First-principles data

| Compound | System | Theory | Remark | Result |
|---|---|---|---|---|
| CCCHCO adspecies on the Si termination of CoSi2(111) | - | rev-vdW-DF2 | - | adsorbate net charge from Bader charge analysis -1.79 e; ΔWF on adsorption, 1.12 nm² per adsorbate -0.18 eV; highest harmonic vibrational frequency of the adsorbate 3044 1/cm |
| ZnEt2 adsorbed on a free sheet of graphene | associative (non-dissociative) adsorption at 0.77 nm⁻² | r2SCAN+rVV10 | - | Q_Bader(adsorbate), net 0.00 e; change in work function on adsorption (ΔΦ) 0.05 eV |
| MeSO3H adsorbed on W(110), with half a layer of O in threefold hollows (2×1) | associative (non-dissociative) adsorption at 0.88 nm⁻² | r2SCAN+rVV10 | at best metastable, as a reacted form is lower in r2SCAN+rVV10 | Q_Bader(adsorbate), net 0.01 e; change in work function on adsorption (ΔΦ) -0.32 eV |
| CH2C(O)CO adsorbed on the Cu (111) facet | - | rev-vdW-DF2 | - | adsorbate net charge from Bader charge analysis -0.60 e; ΔWF on adsorption, 0.9 nm² per adsorbate 0.16 eV; highest harmonic vibrational frequency of the adsorbate 3107 1/cm |
| Ti(CH3CH(CH3)O)(CH3C(CH3)O) adsorbed on N/Ti-terminated TiN(100) | - | rev-vdW-DF2 | - | adsorbate net charge from Bader charge analysis -0.29 e; ΔWF on adsorption, 1.07 nm² per adsorbate 0.34 eV; highest harmonic vibrational frequency of the adsorbate 3023 1/cm |
| WOF4 adsorbed on α-cristobalite SiO2(101) with 4.9 single silanols per nm² | coverage 0.61 per nm², intact | r2SCAN+rVV10 | - | Q_Bader(adsorbate), net -0.06 e; adsorption-induced vacuum level shift 0.28 eV |
| BMe3 adsorbed on Si(100)-(2×1), with one Cl on each dimer atom | coverage 0.85 per nm², intact | r2SCAN+rVV10 | - | Q_Bader(adsorbate), net 0.00 e; adsorption-induced vacuum level shift 0.01 eV |
| adsorbed SiBrCl2 on Si–Ti-terminated C54-TiSi2(131) (lattice constants ordered a < b < c) | - | rev-vdW-DF2 | - | adsorbate net charge from Bader charge analysis -0.80 e; ΔWF on adsorption, 1.11 nm² per adsorbate 0.50 eV; highest harmonic vibrational frequency of the adsorbate 494 1/cm |
| Rh(hfac)(CO) adsorbed on Rh(111) | hfac: hexafluoroacetylacetonate | rev-vdW-DF2 | - | adsorbate net charge from Bader charge analysis -0.68 e; ΔWF on adsorption, 1.57 nm² per adsorbate 0.32 eV; highest harmonic vibrational frequency of the adsorbate 3037 1/cm |
| Ir(211) with adsorbed cyclo-CCCH(O)CHCH | - | rev-vdW-DF2 | - | adsorbate net charge from Bader charge analysis -0.81 e; ΔWF on adsorption, 1.09 nm² per adsorbate -0.52 eV; highest harmonic vibrational frequency of the adsorbate 3047 1/cm |
| MoF5 adsorbed on Mo(110) with an H precoverage of 10.7 nm⁻² | cell cross-section 1.12 nm^2 | rev-vdW-DF2 | an adsorbed state may be short-lived | adsorbate net charge from Bader charge analysis -1.56 e; ΔΦ_ads 0.50 eV; highest harmonic vibrational frequency of the adsorbate 631 1/cm |
| ZnMe2 adsorbed on hydroxylated monoclinic ZrO2(-111), with 4.5 bridging OH per nm² | associative (non-dissociative) adsorption at 0.75 nm⁻² | r2SCAN+rVV10 | a bond of the surface opens | Q_Bader(adsorbate), net 0.00 e; adsorption-induced vacuum level shift 0.09 eV |
| Mo(CO)6 adsorbed at the hydroxylated (001) surface of anatase TiO2, with a terminal OH density of 4.7 nm⁻² | associative (non-dissociative) adsorption at 0.78 nm⁻² | r2SCAN+rVV10 | the real surface's reconstruction is left out | Q_Bader(adsorbate), net -0.01 e; adsorption-induced vacuum level shift -0.08 eV |
| CH3C(O)CHC(CH2)O adsorbed on IrAl(110) exposing both Al and Ir atoms | - | rev-vdW-DF2 | - | adsorbate net charge from Bader charge analysis -1.25 e; ΔWF on adsorption, 1.02 nm² per adsorbate -0.64 eV; highest harmonic vibrational frequency of the adsorbate 3111 1/cm |
| CH3N(CH)CH3 adsorbed on the Ru (0001) facet | - | rev-vdW-DF2 | some starts fell apart, so it may be short-lived | adsorbate net charge from Bader charge analysis -0.32 e; ΔWF on adsorption, 1.02 nm² per adsorbate -0.93 eV; highest harmonic vibrational frequency of the adsorbate 3021 1/cm |
| 3-hexyne adsorbed on amorphous Si2N2O with 1.7 NH2, 3.4 OH and 3.4 NH per nm² | associative (non-dissociative) adsorption at 0.85 nm⁻² | r2SCAN+rVV10 | one small patch, and a learned potential made the glass; the surface is metastable, as it has a lower form | Q_Bader(adsorbate), net 0.04 e; adsorption-induced vacuum level shift -0.26 eV |
| tmeda adsorbed on Co/Si-terminated CoSi(100) precovered with 15.4 Si per nm² | 1.56 nm² cell, tmeda: tetramethylethylenediamine | rev-vdW-DF2 | the surface itself rearranges; an adsorbed state may be short-lived; the layer is metastable | adsorbate net charge from Bader charge analysis 0.02 e; ΔΦ_ads -1.55 eV; highest harmonic vibrational frequency of the adsorbate 3034 1/cm |
| bis(N,N'-diisopropylacetamidinato)cobalt adsorbed on hydroxylated α-Al2O3(0001), with 15.3 bridging OH per nm² | associative (non-dissociative) adsorption at 0.73 nm⁻² | r2SCAN+rVV10 | - | Q_Bader(adsorbate), net 0.02 e; adsorption-induced vacuum level shift -0.31 eV; absolute value of the Hirshfeld magnetic moment on the adsorbate 2.96 Bohr magnetons |
| Cl2 adsorption complex on hydroxylated wz-ZnO(10-10) (3.0 terminal OH/nm², 3.0 bridging OH/nm², 3.0 H2O/nm²) | associative (non-dissociative) adsorption at 0.75 nm⁻² | r2SCAN+rVV10 | - | Q_Bader(adsorbate), net -0.23 e; adsorption-induced vacuum level shift 0.37 eV |
| O2 adsorbed on amorphous HfO2 with 6.7 F per nm² | associative (non-dissociative) adsorption at 0.84 nm⁻² | r2SCAN+rVV10 | one small patch, and a learned potential made the glass; the surface is metastable, as it has a lower form | Q_Bader(adsorbate), net -0.01 e; adsorption-induced vacuum level shift -0.10 eV; absolute value of the Hirshfeld magnetic moment on the adsorbate 1.95 Bohr magnetons |
| Mo((CH3)3CN) adsorbed on Si-terminated hexagonal MoSi2(10-11) | - | rev-vdW-DF2 | - | adsorbate net charge from Bader charge analysis -1.06 e; ΔWF on adsorption, 1.07 nm² per adsorbate -1.39 eV; highest harmonic vibrational frequency of the adsorbate 3008 1/cm |
| CO on unpassivated, bare Pd(111) | associative (non-dissociative) adsorption at 0.95 nm⁻² | r2SCAN+rVV10 | - | Q_Bader(adsorbate), net -0.23 e; change in work function on adsorption (ΔΦ) 0.28 eV |
| single F atom adsorbed on an a-Ta2O5 slab bearing 4.7 OH per square nanometre | areal density of adsorbates: 0.79 nm⁻² | r2SCAN+rVV10 | one small patch, and a learned potential made the glass; the surface is metastable, as it has a lower form | Q_Bader(adsorbate), net -0.70 e; adsorption-induced vacuum level shift 0.55 eV; absolute value of the Hirshfeld magnetic moment on the adsorbate 0.00 Bohr magnetons |
| NO adsorbed on 4H-SiC(0001), with one H on each top Si atom | coverage 1.02 per nm², intact | r2SCAN+rVV10 | at best metastable, as a reacted form is lower in r2SCAN+rVV10 | Q_Bader(adsorbate), net -0.01 e; adsorption-induced vacuum level shift -0.01 eV; absolute value of the Hirshfeld magnetic moment on the adsorbate 0.99 Bohr magnetons |
| Ti(OMe)4 adsorbed on β-Si3N4(0001) with 6.0 NH2 and 6.0 NH per nm² | associative (non-dissociative) adsorption at 0.67 nm⁻² | r2SCAN+rVV10 | - | Q_Bader(adsorbate), net -0.09 e; adsorption-induced vacuum level shift 0.25 eV |
| W(cyclo[CCHCHCHCHCH]) adsorbed on Si-terminated tetragonal WSi2(112) | - | rev-vdW-DF2 | - | adsorbate net charge from Bader charge analysis -0.43 e; ΔWF on adsorption, 1.24 nm² per adsorbate -0.68 eV; highest harmonic vibrational frequency of the adsorbate 3113 1/cm |
| Ni(111) with adsorbed cyclo-C(CH2CH3)CH2CH2CHCH | - | rev-vdW-DF2 | - | adsorbate net charge from Bader charge analysis -0.22 e; ΔWF on adsorption, 0.85 nm² per adsorbate -1.21 eV; highest harmonic vibrational frequency of the adsorbate 3013 1/cm |
| CH3CH adsorbed on Al-terminated RuAl(100) | - | rev-vdW-DF2 | - | adsorbate net charge from Bader charge analysis -1.38 e; ΔWF on adsorption, 1.07 nm² per adsorbate 0.38 eV; highest harmonic vibrational frequency of the adsorbate 2928 1/cm |
| atomic P adsorbed on Ni/Si-terminated NiSi(111) | - | rev-vdW-DF2 | - | adsorbate net charge from Bader charge analysis -0.87 e; ΔWF on adsorption, 1.16 nm² per adsorbate 0.08 eV; highest harmonic vibrational frequency of the adsorbate 296 1/cm |
| Ti(C2H5)I3 adspecies on the Al termination of Al3Ti(110) | - | rev-vdW-DF2 | - | adsorbate net charge from Bader charge analysis -1.48 e; ΔWF on adsorption, 1.4 nm² per adsorbate 0.05 eV; highest harmonic vibrational frequency of the adsorbate 2997 1/cm |
| WF6 adsorbed on bare Ge(100), with buckled dimers (p(2×2)) | coverage 0.78 per nm², intact | r2SCAN+rVV10 | partly dissociated, with a bond stretched by over 18% | Q_Bader(adsorbate), net -0.74 e; adsorption-induced vacuum level shift 0.75 eV |
| CH3CH(CH2)CH3 adsorbed on RhAl(110) exposing both Al and Rh atoms | - | rev-vdW-DF2 | - | adsorbate net charge from Bader charge analysis -0.20 e; ΔWF on adsorption, 1.01 nm² per adsorbate -0.39 eV; highest harmonic vibrational frequency of the adsorbate 3006 1/cm |